DFT (r2SCAN) run on KHSi2O5 (Pnma, #62) finished: K/μ = 1.53, P-wave velocity V_P = 5.43 km s⁻¹, v_t = 3.21 km s⁻¹, average sound velocity = 3.56 km s⁻¹, Debye temperature T_D = 446 K, theoretical minimum κ_L = 1.2 W m⁻¹ K⁻¹
DFT (r2SCAN) run on Nb6CrRu (I4/mmm, #139) (remark: metallic, and in good metals electrons carry most of the heat) finished: K/μ = 2.84, P-wave velocity V_P = 5.79 km s⁻¹, v_t = 2.84 km s⁻¹, average sound velocity = 3.19 km s⁻¹, Debye temperature T_D = 372 K, theoretical minimum κ_L = 0.98 W m⁻¹ K⁻¹
DFT (r2SCAN) run on La2NiAl7 (I41md) (remark: metallic, and in good metals electrons carry most of the heat) finished: K/μ = 1.54, P-wave velocity V_P = 5.92 km s⁻¹, v_t = 3.49 km s⁻¹, average sound velocity = 3.87 km s⁻¹, Debye temperature T_D = 423 K, theoretical minimum κ_L = 0.97 W m⁻¹ K⁻¹
r2SCAN+U run on YNi(SO4)(OH)3 (Pnma) finished: K/μ = 1.93, P-wave velocity V_P = 6.04 km s⁻¹, v_t = 3.34 km s⁻¹, average sound velocity = 3.73 km s⁻¹, Debye temperature T_D = 515 K, theoretical minimum κ_L = 1.5 W m⁻¹ K⁻¹